Simulation summary

Zn4Mg3O7 (C2), N-on-O substitution (N(O)) (site 3 of 4), 1 in 14 by AK13 -> total magnetization of the cell 1.001 μB, largest on-site spin moment 0.560 μB
MgAgF4 (P21/c) by DFT-PBEsol -> lattice parameter a 5.697 Å, cell parameter along the b axis 4.899 Å, length of lattice vector c 5.671 Å
Mg4CuO5 (I4/mmm), Au substituting for Cu, 1 in 5 by HISS -> total magnetization of the cell 3 μB, largest on-site spin moment 0.778 μB
Al4CO4 (Cmc21), Re substituting for Al (site 3 of 3), 1 in 16 by DFT (r2SCAN) (remark: doubtful: two programs disagree under PBEsol) -> largest on-site spin moment 0.821 μB